First-principles data

With transition-state theory on ωB97M-V//r2SCAN+rVV10, we obtain for the reaction O-[C4H12NSi]* + HfI4 → O-HfI3* + [C4H12NSi]I at a full inhibitor layer of bis(dimethylamino)dimethylsilane (bound by SiMe2(NMe2)2 + H* → SiC4H12N* + C2H7N; 2.1 per nm²), less one molecule per cell, on OH-terminated amorphous SiO2 (4.1 OH nm⁻²) (1.45 nm² cell, gas at 10 Pa) (remark: not checked against measurements; one patch of a glass that a learned potential made; the reference layer relaxed to a lower form; the slab has a lower form; with estimated vibrations) a log10 of the net rate per site in s⁻¹, ignoring competing reactions (150 °C) of -8.3, a log10 of the net rate per site in s⁻¹, ignoring competing reactions (250 °C) of -6.5 and a log10 of the net rate per site in s⁻¹, ignoring competing reactions (350 °C) of -5.7.